r²SCAN + Boltzmann transport with a constant mean free path run on ScPdGa in Pnma, r2SCAN structure, axes b < a < c (remark: this method missed its lab check; the bands' parts of the mean Hall coefficient nearly cancel, so unequal scattering could change even its sign; so anisotropic that a polycrystal's value can lie far from the mean) finished: apparent carrier conc. n_Hall at 295 K (from magnitude of avg. RH) = 6.97 ×10²² cm⁻³, μH/λ at 295 K (mean free path λ in nm) = 0.679 cm² V⁻¹ s⁻¹
r²SCAN + Boltzmann transport with a constant mean free path run on CuSe₂ in Pnnm, geometry optimized at the r²SCAN level, axis convention c < a < b (remark: this method missed its lab check) finished: apparent carrier conc. n_Hall at 295 K (from magnitude of avg. RH) = 2.95 ×10²² cm⁻³, μH/λ at 295 K (mean free path λ in nm) = 1.56 cm² V⁻¹ s⁻¹
HSE06 + Boltzmann transport with a constant mean free path run on A15 Nb3Al in Pm-3n, r2SCAN structure (remark: the same calculation in r2SCAN missed its lab check; the lattice has imaginary phonons at 295 K in one or more functionals) finished: apparent carrier conc. n_Hall at 295 K (from magnitude of avg. RH) = 4.70 ×10²² cm⁻³, μH/λ at 295 K (mean free path λ in nm) = 1.77 cm² V⁻¹ s⁻¹
HSE06 + Boltzmann transport with a constant mean free path run on LaAu in Cmcm, relaxed using the r2SCAN functional, a the shortest axis and b the longest (remark: the same calculation in r2SCAN missed its lab check; the mean Hall coefficient's sign depends on the scattering that is assumed) finished: apparent carrier conc. n_Hall at 295 K (from magnitude of avg. RH) = 18.2 ×10²² cm⁻³, μH/λ at 295 K (mean free path λ in nm) = 0.193 cm² V⁻¹ s⁻¹